Calculated properties

| crystal | symmetry | system | measured | method | remark | calculated band gap [eV] |
|---|---|---|---|---|---|---|
| Ti2Co3Ir | R-3m | sheared by +3.38% between the [11-20] and [0001] axes | - | DFT (PBEsol) | - | 0.0 |
| beta-zirconium monosilicide | Cmcm | - | ZrSi (phase not stated): band gap 0 eV (metallic, no gap) | r2SCAN meta-GGA | - | 0.0 |
| Ge2H6O2S | Cmcm | -0.75% uniaxial deformation along [010] | - | evGW0@r²SCAN | - | 5.6 |
| germanium tetrabromide | I-42m | at a pressure of 6 GPa | - | TASK | - | 3.3 |
| boron subarsenide (B6As) | - | sheared by +0.75% between the [0001] and [11-20] axes | unstrained B6As (R-3m): band gap 3.47 eV | HSE06@PBE | - | 3.4 |
| Ta3Cr2Mo4 | P-3m1 | +2.25% uniaxial strain along [1-100] | - | optPBE-vdW | - | 0.0 |
| Rb2Li4UO6 | P-3m1 | - | - | r²SCAN+D3(BJ)-ATM | - | 2.4 |
| Ti3AsO2 | P-3m1 | - | - | WC | - | 0.0 |
| Cd4HgZnTe6 | P3m1 | - | - | B3LYP | - | 1.4 |
| TlC4O2F2 | P-1 | -0.75% uniaxial deformation along [010] | - | B3PW91 | - | 4.3 |
| Y2ScZn6Al6 | Fmmm | - | - | r²SCAN+rVV10 | - | 0.0 |
| Fe3Ge | Pm-3m | - | - | HSE06 hybrid DFT | - | 0.0 |
| Na4AlGaF10 | C2/m | - | - | vdW-DF3-opt1 | - | 5.7 |
| La4RhAg3 | Pmm2 | (100)-plane biaxial strain: -0.75% | - | HSE06 hybrid DFT | - | 0.0 |
| RbZnP | P-6m2 | - | - | r²SCAN0+SOC | - | 2.2 |
| Cr2S2ClI | Pmm2 | - | - | HSE06 hybrid DFT | - | 1.5 |
| Cs2HgSnS4 | C2 | - | - | DFT (PBEsol) | - | 1.6 |
| zinc diarsenide | Pna21 | - | ZnAs2 (P21/c): band gap 0.92 eV | revPBE0 | - | 2.4 |
| ScZr2Cu3Al3 | Amm2 | - | - | HSE06 hybrid DFT | - | 0.0 |
| PdNi3 | C2/m | spin-restricted | - | HSE06 hybrid DFT | - | 0.0 |
| Cr2PdTe6 | P-31m | at a pressure of 4 GPa | - | DFT-LDA | - | 0.0 |
| Ca2Co3NiSi4 | C222 | keeping the Yb2Co3NiSi4 lattice | - | HSE06 hybrid DFT | - | 0.0 |
| Si2H7NS | Cc | (001)-plane biaxial strain: -0.75% | - | optB86b-vdW | doubtful: the cells may differ in a second way, such as a distortion that only some of them made, so their differences needn't come from the stated change | 2.9 |
| tetragonal TiRh | - | - | TiRh (phase not stated): band gap 0 eV (a metal, no gap) | PBEsol+DMFT | - | 0.0 |